With r²SCAN+rVV10, we obtain for one bismuth atom on free-standing graphene with a six-atom hole (one ring) whose 6 rim atoms each carry one hydrogen atom (at the first-order saddle point of the penetration path) a distance from the sheet's mid-plane of 0.25 Å, a Bader charge of Bi of 0.70 e, a Hirshfeld moment of Bi of 0.72 μB, a net spin moment of 1 μB, a shortest Bi-C distance of 2.25 Å and a deformation energy of the sheet of 4.44 eV.
Calculations on Sn(OH)⁻ formation by electron attachment to gas-phase SnO(OH) with loss of a neutral oxygen atom with B2GP-PLYP-D3(BJ)//ωB97X-D3(BJ) (remark: not checked against measurements) yield a thermochemical threshold energy at 0 K of 2.66 eV.
With HSE06 (partly with r²SCAN force constants) + T-matrix and Boltzmann transport, we obtain for gallium on the boron site in c-BAs (uncharged) (remark: the same calculation in r2SCAN missed its lab check) a lattice thermal conductivity at 300 K (1e17 defects/cm³) of 1590 W/(m K), a lattice thermal conductivity at 300 K (1e18 defects/cm³) of 1340 W/(m K), a lattice thermal conductivity at 300 K (1e19 defects/cm³) of 632 W/(m K), a lattice thermal conductivity at 300 K (1e20 defects/cm³) of 183 W/(m K) and a lattice thermal conductivity at 300 K (1e21 defects/cm³) of 63.6 W/(m K).
With rev-vdW-DF2//PBE0-D3(BJ), we obtain for the gas-phase reaction Al(EtCp)(CH3)2 → Al(cyclo[C(CH2CH2)CHCHCHCH])(CH3) + CH4 (remark: not checked against measurements) a reaction enthalpy at 298 K of 52.2 kJ/mol.